Task: estimate the ωB97M-V//ωB97X-D3(BJ) result for gaseous OsI2 (name: osmium diiodide).
Answer: Os 5d character of the orbital vacated on vertical ionization 59 %, Os 6s character of the orbital vacated on vertical ionization 38 % and rms radius of the hole orbital for vertical ionization 1.4 Å

Q: What does ωB97M-V//ωB97X-D3(BJ) give for gaseous OsOF4 (name: tetrafluorooxoosmium)?
A: The Os 5d character of the orbital vacated on vertical ionization is 64 %, the F 2p character of the orbital vacated on vertical ionization is 34 % and the rms radius of the hole orbital for vertical ionization is 1.4 Å.